{"compound": "W2CoNi", "space_group": "P4/mmm", "method": "DFT-PBEsol", "remark": "not the ground state", "D(E) averaged from about 0.2 eV below to about 0.2 eV above EF [states/eV per atom]": 1.226, "spin polarization near the Fermi level [%]": 0.26, "highest spin moment of any atom [μ_B]": 0.264}